First-principles data

When triclinic Ag2Au5Ge2 (space group P-1) is calculated with DFT (r2SCAN), the absorption of a small sphere in water (400 to 700 nm) is 14 μm²/μm³ and the absorption of a small sphere in water (700 to 1350 nm) is 3.1 μm²/μm³.
We ran DFT (r2SCAN) on hexagonal La3ZrP5 (space group P6_3/mcm) and found that its absorption of a small sphere in water (400 to 700 nm) is 12 μm²/μm³ and its absorption of a small sphere in water (700 to 1350 nm) is 5.4 μm²/μm³.
We ran DFT (r2SCAN) on Ba2MgPt3Ge4 (space group P-4m2) and found that its absorption of a small sphere in water (400 to 700 nm) is 26 μm²/μm³ and its absorption of a small sphere in water (700 to 1350 nm) is 7.0 μm²/μm³.
When Y6Bi5Se (space group C2/m) is calculated with r2SCAN+rVV10, the absorption of a small sphere in water (400 to 700 nm) is 11 μm²/μm³ and the absorption of a small sphere in water (700 to 1350 nm) is 3.8 μm²/μm³.